DFT results

GGA-PBEsol gives HgMg3S2Se2(11-20) in P3m1 (4.1-Å-thick slab) an ionization potential (IP) of 6.07 eV.

PBE+U predicts that the (001) surface of rutile VO2 in P42/mnm (7.0 Å film) (remark: doubtful) has an ionization potential (IP) of 5.51 eV.

PBE+D3(BJ) gives LiNbO3-type MgSiO3(11-20) (9.7-Å-thick slab) an ionization potential (IP) of 6.40 eV.

r²SCAN predicts that Rb2PdC2(11-20) in P-3m1 (10.7-Å-thick slab) has an ionization potential (IP) of 2.26 eV.

GGA-PBEsol gives alpha-PbO2(100) in Pbcn (5.1-Å-thick slab) an ionization potential (IP) of 7.45 eV.

GGA-PBEsol predicts that corundum-type In2O3(0001) (4.9-Å-thick slab) has an ionization potential (IP) of 5.64 eV. When In2O3 (Ia-3) is measured, the ionisation energy is 8.15 eV.

HSE06@PBE gives RbBSe3(001) in P21/c (11.9-Å-thick slab) an ionization potential (IP) of 5.30 eV.

r²SCAN gives B2PSb(11-20) in P3m1 (8.7-Å-thick slab) an ionization potential (IP) of 4.98 eV.